{"compound": "LiSc2NbO6", "space_group": "R3", "system": "neutral Sc vacancy (site 2 of 2), 40-atom cell", "method": "r²SCAN+rVV10", "net spin moment of the cell [μB]": 3, "largest spin moment on one atom [μB]": 0.764}
{"compound": "beta-V2O5", "system": "Pb_V (4-fold site), 1 of 8 replaced", "method": "DFT-LDA", "net spin moment of the cell [μB]": 0.999, "largest spin moment on one atom [μB]": 0.493}
{"compound": "orthorhombic BaCu3O4", "space_group": "Cmmm", "system": "Ge_Cu (site 2 of 2), 1 of 12 replaced", "method": "r²SCAN+D3(BJ)-ATM", "remark": "doubtful: the moment doesn't fit the electron count, so bands are partly filled on this k-mesh", "net spin moment of the cell [μB]": 4.193, "largest spin moment on one atom [μB]": 0.583}
{"compound": "monoclinic AgNCO", "space_group": "P21/m", "system": "Sb_O, 1 of 8 replaced", "method": "rVV10", "remark": "doubtful: the cell isn't fully relaxed", "net spin moment of the cell [μB]": 1, "largest spin moment on one atom [μB]": 0.118}
{"compound": "orthorhombic Sc3Ga3Al2N8", "space_group": "Cmm2", "system": "Va_Ga^{0} (site 2 of 2), 32-site supercell", "method": "GGA-PBEsol", "remark": "doubtful: the cell isn't fully relaxed", "net spin moment of the cell [μB]": 1, "largest spin moment on one atom [μB]": 0.569}
{"compound": "AlTiNbO6", "space_group": "Cc", "system": "Cd substituting for Al, 1 in 4", "method": "BEEF-vdW", "net spin moment of the cell [μB]": 0.999, "largest spin moment on one atom [μB]": 0.621}
{"compound": "spinel Ni2GeO4", "system": "In_Ni, 1 of 8 replaced", "method": "GGA-PBEsol", "net spin moment of the cell [μB]": 13.04, "largest spin moment on one atom [μB]": 1.542}
{"compound": "rhombohedral LiScC2O6", "space_group": "R-3", "system": "B_C, 1 of 8 replaced", "method": "r2SCAN meta-GGA", "net spin moment of the cell [μB]": 1, "largest spin moment on one atom [μB]": 0.203}
{"compound": "CaWO4", "space_group": "I41/a", "system": "Ru substituting for Ca, 10% Ru", "method": "rev-vdW-DF2", "net spin moment of the cell [μB]": 4, "largest spin moment on one atom [μB]": 3.256}
{"compound": "Bi2Sb2S3Te3", "system": "Bi_Te^{0} (next to 2 Bi and 1 Sb) in a sheet, 20-site supercell", "method": "HSE06 hybrid DFT", "remark": "doubtful", "net spin moment of the cell [μB]": 0.500, "largest spin moment on one atom [μB]": 0.070}
{"compound": "pyroxene NaMnGe2O6", "system": "N_O (4-fold site), 4.17% N doping", "method": "GGA-PBEsol", "net spin moment of the cell [μB]": 15, "largest spin moment on one atom [μB]": 3.315}
{"compound": "monoclinic Lu2Ge2O7", "space_group": "C2/m", "system": "Cl_O (site 3 of 3), 1 of 21 replaced", "method": "GGA-PBEsol", "net spin moment of the cell [μB]": 1, "largest spin moment on one atom [μB]": 0.141}
{"compound": "Cu2HgSnTe4", "space_group": "I-42m", "system": "Mo substituting for Hg, 1 in 4", "method": "r2SCAN meta-GGA", "remark": "doubtful: the moment doesn't fit the electron count, so bands are partly filled on this k-mesh", "net spin moment of the cell [μB]": 1.556, "largest spin moment on one atom [μB]": 1.113}
{"compound": "CsGaSe2", "space_group": "C2", "system": "neutral Cs vacancy, 32-atom cell", "method": "DFT-LDA", "remark": "doubtful", "net spin moment of the cell [μB]": 0.025, "largest spin moment on one atom [μB]": 0.005}
{"compound": "monoclinic In2Ga2SSe3", "space_group": "Pm", "system": "Va_Ga^{0} (next to 1 Ga, 2 S and 1 Se), 32-site supercell", "method": "r²SCAN+D3(BJ)", "remark": "doubtful: the moment doesn't fit the electron count, so bands are partly filled on this k-mesh", "net spin moment of the cell [μB]": 0.852, "largest spin moment on one atom [μB]": 0.126}
{"compound": "monoclinic Al2O3", "space_group": "Cm", "system": "Va_Al^{0}, 30-site supercell", "method": "TASK", "net spin moment of the cell [μB]": 3, "largest spin moment on one atom [μB]": 0.859}
{"compound": "hexagonal HgO", "system": "Co_Hg, 1 of 12 replaced", "method": "DFT-LDA", "remark": "doubtful: the moment doesn't fit the electron count, so bands are partly filled on this k-mesh", "net spin moment of the cell [μB]": 3.188, "largest spin moment on one atom [μB]": 2.483}
{"compound": "NaNpCO5", "space_group": "Pmn21", "system": "neutral O vacancy (site 3 of 4), 32-atom cell", "method": "r²SCANh", "net spin moment of the cell [μB]": 10, "largest spin moment on one atom [μB]": 3.690}
{"compound": "c-BN", "system": "Pd_B, 1 of 27 replaced", "method": "LDA+U", "remark": "doubtful: the moment doesn't fit the electron count, so bands are partly filled on this k-mesh", "net spin moment of the cell [μB]": 0.723, "largest spin moment on one atom [μB]": 0.297}
{"compound": "tetragonal CdCr2S4", "space_group": "I41/amd", "system": "Sb_Cd, 1 of 4 replaced", "method": "DFT-LDA", "remark": "doubtful: the moment doesn't fit the electron count, so bands are partly filled on this k-mesh", "net spin moment of the cell [μB]": 24.78, "largest spin moment on one atom [μB]": 3.328}
{"compound": "cubic Ra2LaOsO6", "space_group": "Fm-3m", "system": "Va_Ra^{0}, 30-site supercell", "method": "r2SCAN meta-GGA", "remark": "not the ground state", "net spin moment of the cell [μB]": 7, "largest spin moment on one atom [μB]": 1.407}
{"compound": "orthorhombic Ga4N3P", "space_group": "Pmn21", "system": "Va_Ga^{0} (site 3 of 3), 32-site supercell", "method": "r2SCAN meta-GGA", "net spin moment of the cell [μB]": 3, "largest spin moment on one atom [μB]": 0.607}
{"compound": "tetragonal FrAuCl3", "space_group": "I4/mmm", "system": "Te_Cl (site 1 of 2), 1 of 24 replaced", "method": "r2SCAN meta-GGA", "net spin moment of the cell [μB]": 1, "largest spin moment on one atom [μB]": 0.476}
{"compound": "monoclinic CaGaAlS4", "space_group": "C2/c", "system": "Co_Ga, 1 of 6 replaced", "method": "r²SCAN+rVV10", "net spin moment of the cell [μB]": 4, "largest spin moment on one atom [μB]": 2.572}